Compound  Space group  System  Functional  Mean atomic volume [Å³ per atom]
Hg1 Mg3 S2 Te2  #156  -  DFT-PBEsol  28.0
Al1 Ni5  #65  uniaxial [001] strain of -4.5%  DFT-PBEsol  10.6
As2 Ga3 In1 P2  #160  -  HISS  22.5
Mo1 Pd1  #51  -  vdW-DF3-opt1  14.9